Q: What does HSE06 give for mullite-type Mn2YO5?
A: The largest sphere-integrated Mn moment magnitude is 3.27 μB.
In the lab, Mn2YO5 (phase not stated) shows an ordered moment of 2.78 μB (for Mn, 4.2 K, Mn4+ site, helical order, neutron diffraction).